{"formula": "V15Ru", "sg": "Pm-3m", "case": "v_V^{×} (site 3 of 4), 32-atom cell", "xc": "r²SCAN", "electronic DOS in a window of about ±0.4 eV centered on the Fermi energy [states/eV per atom]": 1.325}
{"formula": "Fe4Pd5", "sg": "I4/mmm", "xc": "HSE12", "electronic DOS in a window of about ±0.2 eV centered on the Fermi energy [states/eV per atom]": 0.287, "spin polarization ratio near the Fermi energy [%]": -25.80, "maximum spin magnetic moment on a single atom [μB]": 3.568}
{"formula": "Ti2Ag5(110) surface", "sg": "I4/mmm", "case": "8.2 Å film", "xc": "WC", "work function φ [eV]": 3.84}
{"formula": "LaRu2Sb2", "sg": "Cmme", "case": "Mn_Ru (5-fold site), 1 in 12", "xc": "HISS", "electronic DOS in a window of about ±0.4 eV centered on the Fermi energy [states/eV per atom]": 0.393, "spin polarization ratio near the Fermi energy [%]": -3.38, "total magnetization of the cell [μB]": 4.343, "maximum spin magnetic moment on a single atom [μB]": 4.348}
{"formula": "SnPt2O6", "case": "V_Pt^{×} in a sheet, 27-atom cell, from the pure elements", "xc": "revTPSS", "remark": "doubtful: it includes the strain energy of another functional's geometry", "formation energy E_f [eV]": 4.37}
{"formula": "TaWMo2P4(11-20) surface", "sg": "P3m1", "case": "8.1 Å film", "xc": "GGA-PBEsol", "work function φ [eV]": 4.50}
{"formula": "Nb2Au", "sg": "P4/nmm", "xc": "HSE", "computed electronic band gap [eV]": 0.00}
{"formula": "Ti3Ru2Pt(110) surface", "sg": "P4/mmm", "case": "6.6 Å film", "xc": "vdW-DF2", "work function φ [eV]": 4.65}